First-principles data

crystal & symmetry & method & ΔE$_f$ [eV per atom] \\
\hline
V$_3$Zn$_2$ & I4/mmm & r²SCAN & 0.0 \\
Y$_3$Au$_4$Ga$_7$ & Immm & r²SCAN & -0.6 \\